Calculations on CoNi5Al9 in R3 with PET-OMat-S (machine-learned potential) yield a bulk elastic modulus of 133 GPa.

Calculations on NaLiB2C2 in Pmm2 with DFT (PBEsol) yield a bulk elastic modulus of 146 GPa.

With DFT (PBEsol), we obtain for BaAlP2O8 in P-3m1 a bulk elastic modulus of 82 GPa.

With DFT (PBEsol), we obtain for CdZn3S3Se in Cm a bulk elastic modulus of 70 GPa.